First-principles data

## otherwise clean InN(10-10), reaction H2O(g) + CH3* → OH* + CH4(g) (exchange with a surface group; the molecule's H atom bonds to the surface group's C atom, and the rest of the molecule stays on the surface) at a surface In atom, a neighbouring N bears H, 1.61 nm² cell
r2SCAN+rVV10 results
transition-state interatomic distance of the H–C bond made in the reaction: 1.34 angstrom
transition-state interatomic distance of the O–H bond broken in the reaction: 1.33 angstrom
transition-state interatomic distance of the In–C bond broken in the reaction: 2.39 angstrom
lower bound on ν_imag at the transition state: 1122 cm-1

## hydroxylated α-Al2O3(0001) surface (15.3 bridging OH nm⁻²), reaction O-H* + (O)2AlEt* → (O)3Al* + C2H6 (later ligand exchange; following O-H* + AlEt3 → O-AlEt2* + C2H6 and then O-H* + O-AlEt2* → (O)2AlEt* + C2H6; the grafted Al is bonded to two O and one OH of the surface), 1.37 nm² supercell
r2SCAN+rVV10 results
transition-state interatomic distance of the H–C bond made in the reaction: 1.47 angstrom
transition-state interatomic distance of the O–H bond broken in the reaction: 1.22 angstrom
transition-state interatomic distance of the Al–C bond broken in the reaction: 2.13 angstrom
lower bound on ν_imag at the transition state: 1282 cm-1

## dried amorphous SiO2, with strained, exposed Si and 1.4 free OH per nm², reaction O-H* + AlMe3 → O-AlMe2* + CH4 (first ligand exchange), 1.45 nm² supercell
r2SCAN+rVV10 results
remark: one patch of a glass that a learned potential made
transition-state interatomic distance of the H–C bond made in the reaction: 1.57 angstrom
transition-state interatomic distance of the Al–O bond made in the reaction: 1.93 angstrom
transition-state interatomic distance of the O–H bond broken in the reaction: 1.12 angstrom
transition-state interatomic distance of the Al–C bond broken in the reaction: 2.09 angstrom
lower bound on ν_imag at the transition state: 839 cm-1